According to PBEsol, the point defect C_Al in wurtzite AlN [P63mc] (charge state +1) has a distance from C to N (the nearest N) of 1.55 Å, a stretching force constant between C and N (the nearest N) of 3.5 eV/Å², a distance from C to N (the 2nd to 4th nearest N) of 1.58 Å and a stretching force constant between C and N (the 2nd to 4th nearest N) of 0.7 eV/Å².